Simulation summary

Zn4Hg4TeSSe6 [Pm] / TM / computed band gap 0.00 eV
Mg2Zn3Al2, (010) thin film, film thickness ~10 Å, plane indexed on the ordered lattice, Ag replacing the outermost Mg atoms / PBEsol / computed band gap 0.00 eV
ZrTiNb2Mn8 [P3m1] / HSE06 (remark: doubtful: the cell isn't fully relaxed) / computed band gap 0.00 eV
Cu2ZnSiS3Se [Cm], (010) surface, 11.1 Å slab / PBEsol / computed band gap 1.57 eV